HSE06 gives Cd5S4Te (space group No. 119) a volume per atom of 27.3 A^3/atom.
HSE06 gives Hf3SnO8 (space group I-42m) a volume per atom of 11.0 A^3/atom.
HSE06 predicts that RbCN (space group No. 59) has a volume per atom of 26.9 A^3/atom.
PBEsol predicts that B4 magnesium selenide (ε_biax = -3% in the (10-10) plane) has a volume per atom of 25.4 A^3/atom.